At the LDA on PBEsol geometries level, randomly distributed substitutional Co on Al sites in CoAl (Pm-3m, No. 221) (defect concentration 6% on the Al sublattice, 2.8 per 100 sites overall, FM starting configuration) shows a DOS at EF of 0.58 states/(eV atom).
At the r²SCAN level, a free-standing 1.16 nm diameter [2-1-10] nanowire of Cu2Al3 (P-3m1) (30 atoms per repeat, as Al18Cu12) (remark: magnetic here, unlike the bulk, perhaps spuriously; functionals differ widely on its moments; another spin state competes) shows a DOS at EF of 0.325 states/(eV atom).
At the GGA-PBEsol level, randomly placed W atoms on Mo sites in Mo (Im-3m) (6.0 per 100 lattice sites) shows a DOS at EF of 0.55 states/(eV atom).
According to LDA on PBEsol geometries, randomly distributed substitutional Hf on Al sites in RuAl (Pm-3m, No. 221) (c = 2.8/100 per lattice site, or 6% relative to Al sites only) has a DOS at EF of 0.80 states/(eV atom).
At the PBEsol on rescaled r2SCAN geometries level, a free-standing 0.45 nm thick (10-11) film of Ti (P63/mmc) (4 atomic layers, both faces Ti-terminated and cut 0.37 Å above the next layer) shows a DOS at EF of 0.513 states/(eV atom).
At the GGA-PBEsol level, structurally amorphous Ni₅₄Al₃₆O₁₀ (rapidly cooled from the liquid state) (remark: its elements have begun to separate, so it may depend on the cell's size; a learned potential made the glass) shows a DOS at EF of 0.57 states/(eV atom).
At the r2SCAN on PBEsol geometries level, randomly distributed substitutional Zn on Si sites in TiSi₂ (Fddd, No. 70) (c = 2.9/100 per lattice site, or 4% relative to Si sites only) shows a DOS at EF of 0.40 states/(eV atom).
At the RPBE on rescaled r2SCAN geometries level, a free-standing 0.47 nm diameter [2-1-10] nanowire of Ta2N (P-3m1) (4 atoms per repeat, as Ta2N2) shows an electronic DOS per atom at the Fermi energy (smearing applied, Fermi energy in the bandgap) of 0.510 states/(eV atom).
According to RPBE on rescaled r2SCAN geometries, a freestanding 2.25-nm-thick (100)-oriented thin film of HfN (Fm-3m, No. 225) (thickness of 10 atomic planes) has a DOS at EF of 0.312 states/(eV atom).
According to LDA on PBEsol geometries, structurally amorphous Ru₂₄Mo₃₆N₄₀ (rapidly cooled from the liquid state) (remark: a learned potential made the glass) has a DOS at EF of 0.56 states/(eV atom).
At the GGA-PBEsol level, randomly distributed Si vacancies in Ni₃Si (Pm-3m, No. 221) (defect concentration 23% on the Si sublattice, 5.8 per 100 sites overall, FM starting configuration) shows a DOS at EF of 0.97 states/(eV atom).
According to RPBE on rescaled r2SCAN geometries, a freestanding NW (wire axis ∥ [110], D = 0.55 nm) of W₂N (I4₁/amd, No. 141) (12 atoms/cell, cell formula W₈N₄) (remark: partly reconstructed from the ideal cut; functionals differ widely on its moments; its moments gain little, and may vanish with more k-points) has an electronic DOS per atom at the Fermi energy (smearing applied, Fermi energy in the bandgap) of 0.492 states/(eV atom).